{"formula": "V,N-codoped monoclinic HfO2 (P21/c) with V on 6.25% of cation sites and N on 3.12% of anion sites", "case": "fully relaxed, single Hf30V2O62N2 SQS", "xc": "GGA-PBEsol", "remark": "not checked against measurements", "mean electronic dielectric constant": 5.20}
{"formula": "the gas-phase ion-pair formation e⁻ + Ru(C2H4)(CO)2 → Ru(C2H4)(CO)⁻ + CO⁺ + e⁻", "xc": "r2SCAN-D4//ωB97X-D3(BJ)", "remark": "not checked against measurements", "thermochemical reaction threshold ΔE(0 K) [eV]": 14.80}
{"formula": "gas-phase abstraction Ir(acac)(CO)2 + NH2 → Ir(CH3C(O)CHC(CH2)O)(CO)2 + NH3", "case": "acac: acetylacetonate", "xc": "PW6B95-D3(BJ)//ωB97X-D3(BJ)", "remark": "the same calculation in ωB97M-V missed its lab check on transition metals' reaction enthalpies", "enthalpy of reaction at 298 K [kJ/mol]": -57.7}
{"formula": "a free-standing (111) film of 5 cation layers cut from polar orthorhombic (Pca21) ZrO2", "case": "polar axis c, at -3% biaxial strain, bare, faces named by its polarization as cut", "xc": "r2SCAN+rVV10", "remark": "not checked against measurements; the film left that phase as it relaxed, and what it became depends on the search", "surface excess energy per unit area, averaged over both sides and referenced to the equally strained crystal [J/m2]": 1.212, "relative energy (unstrained monoclinic P21/c bulk taken as zero) [meV per cation]": 440.0, "vacuum level on the side the polarization points toward minus that on the opposite side [eV]": 0.00}
{"formula": "clean (111) facet of Cu", "case": "tetrakis(dimethylamido)zirconium adsorbed on a full inhibitor layer of butanethiol (bound by BuSH → C4H9S* + ½ H2; 6.1 per nm²), supercell area 1.48 nm², p_gas = 10 Pa", "xc": "transition-state theory on optB88-vdW//r2SCAN+rVV10", "remark": "not checked against measurements; with estimated vibrations", "log10 of the equilibrium site occupancy (fraction of sites) by the intact molecule at 250 °C, neglecting reactions": -9.3}
{"formula": "rutile TiO2", "case": "coherent (111) epilayer on SnO2 substrate, SG Cc", "xc": "LDA", "remark": "not checked against measurements", "strain energy relative to the unstrained cell [meV per formula unit]": 165.8, "⟨σ_∥⟩ (tension positive) [GPa]": 13.6, "basal-parameter misfit strain imposed on the film plane (+ tensile, − compressive) [%]": 3.80, "in-plane film strain due to the mismatch in c (positive if tensile) [%]": 9.34}
{"formula": "4H-SiC(0001), with one H on each top Si atom, after adsorbing 6.1 HCl per nm²", "case": "removal of one surface atom as SiHCl2(g), 0.98 nm² slab cell", "xc": "RPBE//r2SCAN+rVV10", "remark": "not checked against measurements; a rebuilt layer, which a real surface needn't reach; an upper bound; on the hexagonally stacked one of this polytype's two terraces", "energy required for removal at the least strongly held site found, any ligands being taken from the surface [eV]": 1.62}
{"formula": "zinc-blende gallium phosphide", "case": "Cu(Ga)", "xc": "HSE", "remark": "a further charge may be stable; this method missed its lab check", "upper limit of the stable charge-state range [e]": 0.00, "lower end of the stable charge-state range [e]": -2}
{"formula": "MoSi2", "case": "(3 2 -3) surface, C11b structure, unreconstructed, vicinal to (110)", "xc": "GGA-PBEsol", "remark": "not checked against measurements", "surface energy γ [J/m2]": 2.68}
{"formula": "dissociative electron attachment to gas-phase SiHI yielding H⁻ and SiI", "xc": "ωB97M-V//ωB97X-D3(BJ)", "remark": "not checked against measurements", "thermochemical reaction threshold ΔE(0 K) [eV]": 2.33}
{"formula": "Pt in place of one Al atom 2.1 Å below the Al/Co-terminated CoAl(110) surface", "xc": "BEEF-vdW on rescaled rev-vdW-DF2 geometries", "remark": "the same calculation in rev-vdW-DF2 missed its lab check on pure metals", "E_sub (Pt replacing Al, solid Pt and Al as references) [eV]": 1.72}
{"formula": "wurtzite-type Zn0.67Mg0.33O containing Y at 4.17% of cation sites and charge-balancing cation vacancies at 2.08% of cation sites", "case": "fully relaxed, single Zn29Mg16Y2O48 SQS", "xc": "r²SCAN", "remark": "not checked against measurements", "static relative permittivity ε_r normal to c at constant strain": 7.41, "clamped static relative permittivity along the c axis": 9.53}